Computed values

Formula & Space group & Case & Functional & Nearest-neighbor W-O distance (charge state +4) [Å] & W dopant offset from the lattice site at q = +4 [Å] & Nearest-neighbor W-O distance (charge state +3) [Å] & W dopant offset from the lattice site at q = +3 [Å] & Nearest-neighbor W-O distance (charge state +2) [Å] & W dopant offset from the lattice site at q = +2 [Å] \\
\hline
MgZnO2 & Pmc21 & W on Mg's site, an ordered alloy & HSE06 & 1.77 & 0.07 & 1.84 & 0.17 & 1.92 & 0.34 \\